DFT results

## IrNi4 [I4/m]
r2SCAN results
N(E) within ~0.2 eV of EF: 1.159 states/eV per atom
spin polarization around the Fermi energy: -62.74 %
largest local spin magnetic moment μ_spin: 0.805 Bohr magnetons

## TaIrGa5 [P4/mmm]
PBEsol results
remark: doubtful
N(E) within ~0.2 eV of EF: 0.420 states/eV per atom

## NbRuMo₄ [Cmm2]
TPSS results
N(E) within ~0.2 eV of EF: 0.891 states/eV per atom
spin polarization around the Fermi energy: -8.48 %
largest local spin magnetic moment μ_spin: 0.647 Bohr magnetons

## infinite-layer SrCuO2 [P4/mmm]
BLYP results
N(E) within ~0.2 eV of EF: 0.200 states/eV per atom
average electron speed at the Fermi level: 6.258 10⁵ m/s

## VTaCSe2 [P3m1], -0.75% biaxial strain in the (11-20) plane
rVV10 results
N(E) within ~0.2 eV of EF: 0.241 states/eV per atom
strain energy Es: 1.022 meV atom⁻¹
avg. in-plane stress (+ = tension): -1.313 GPa

## V₃Mo₃Sb₂ [R32]
HISS results
N(E) within ~0.2 eV of EF: 0.485 states/eV per atom

## MgScIrCu [F-43m]
LDA results
N(E) within ~0.2 eV of EF: 0.538 states/eV per atom
average electron speed at the Fermi level: 5.115 10⁵ m/s

## FeCo₄Mn [P6/mmm], -2.4% uniaxial strain along [0001]
r2SCAN results
remark: doubtful
N(E) within ~0.2 eV of EF: 0.884 states/eV per atom
spin polarization around the Fermi energy: -51.86 %
largest local spin magnetic moment μ_spin: 3.734 Bohr magnetons
strain energy Es: -19.92 meV atom⁻¹
uniaxial stress (+ tensile, − compressive): -8.418 GPa